Calculated properties

We ran LDA on a (100)-oriented surface of GaAl5As6 [C2/m] (film thickness 13.4 Å) and found that its work function is 4.9 eV.

When a (010)-oriented surface of MoMn [Cmmm] (film thickness 8.5 Å) is calculated with PBE, the work function is 4.2 eV.

When the (10-10) surface of MnBi [P63/mmc] (11.0 Å film) is calculated with r2SCAN, the work function is 4.3 eV.

When a (010)-oriented surface of Mo3Al [Immm] (film thickness 8.8 Å) is calculated with r2SCAN, the work function is 4.8 eV.